Calculated properties

- Rb3TbSc2Se6 [C2/m, #12]: r2SCAN+rVV10 formation enthalpy -1.92 eV atom⁻¹
- ScPdSn [P-62c, #190]: DFT (r2SCAN) n(Sn 5p) per atom summed over filled states 3.0, occupied Sn 5p band centre relative to E_F -3.19 eV
- CuMg14AlO16 [P4/mmm, #123]: DFT (r2SCAN) V_zz(Cu) -4.87 ×10²¹ V/m², electric field gradient asymmetry η at the copper nucleus 0.00, abs(C_Q) for Cu 25.9 MHz, highest pure quadrupole resonance frequency of copper 12.9 MHz, V_zz(Al) 3.04 ×10²¹ V/m², electric field gradient asymmetry η at the aluminum nucleus 0.00
- BaAg2F6 [C2/c]: DFT (r2SCAN) energy above the convex hull 83 meV per atom, cohesive energy E_c 3.65 eV atom⁻¹, volumetric mass density 4.68 g/cm3